Formula & System & Method & Shortest bond from adsorbate O to surface Ir [Å] \\
\hline
O2 adsorbed on bare Ir(111) & coverage 0.98 per nm², intact & RPBE & 1.99 \\